DFT results

## SrGa4 (I4/mmm), (112) surface
RPBE results
remark: on (112), N next to Sr, H to Ga and Sr
activation barrier E$_{a}$ for dissociating gaseous NH$_{3}$ on the surface, calculated with the RPBE functional: 1.16 eV
activation barrier E$_{a}$ for NH$_{3}$(ads) dissociation calculated with the RPBE functional: 1.69 eV
RPBE transition-state energy for NH$_{3}$ dissociation: 1.156 eV

## (010)-oriented Sr$_{3}$Hg$_{2}$Tl surface (No. 65)
RPBE results
remark: on (010), N next to Sr, H to Hg and Sr
activation barrier E$_{a}$ for dissociating gaseous NH$_{3}$ on the surface, calculated with the RPBE functional: 0.84 eV
activation barrier E$_{a}$ for NH$_{3}$(ads) dissociation calculated with the RPBE functional: 1.34 eV
RPBE transition-state energy for NH$_{3}$ dissociation: 0.842 eV

## orthorhombic Ga3Co2Nd(100) slab (Cmcm)
RPBE results
remark: on the NdGa side of (100), N next to Nd, H to Ga and Nd
activation barrier E$_{a}$ for dissociating gaseous NH$_{3}$ on the surface, calculated with the RPBE functional: 0.33 eV
activation barrier E$_{a}$ for NH$_{3}$(ads) dissociation calculated with the RPBE functional: 0.95 eV
RPBE transition-state energy for NH$_{3}$ dissociation: 0.332 eV
RPBE dissociative adsorption energy of NH$_{3}$ (adjacent fragments): -0.90 eV

## (013)-oriented Sc$_{3}$As$_{2}$ surface (No. 62)
RPBE results
remark: on (013), with the saddle 0.12 eV below the gas
activation barrier E$_{a}$ for dissociating gaseous NH$_{3}$ on the surface, calculated with the RPBE functional: 0.00 eV

## (101)-oriented BaSrBi$_{3}$ surface (No. 52)
RPBE results
remark: on (101), N next to Ba and Sr, H to Bi and Sr
activation barrier E$_{a}$ for dissociating gaseous NH$_{3}$ on the surface, calculated with the RPBE functional: 0.86 eV
activation barrier E$_{a}$ for NH$_{3}$(ads) dissociation calculated with the RPBE functional: 1.45 eV
RPBE transition-state energy for NH$_{3}$ dissociation: 0.86 eV

## Hf3CN2 (Immm), (010) surface
RPBE results
remark: on (010), N next to Hf, H to C and Hf
activation barrier E$_{a}$ for dissociating gaseous NH$_{3}$ on the surface, calculated with the RPBE functional: 0.33 eV
activation barrier E$_{a}$ for NH$_{3}$(ads) dissociation calculated with the RPBE functional: 0.84 eV
RPBE transition-state energy for NH$_{3}$ dissociation: 0.331 eV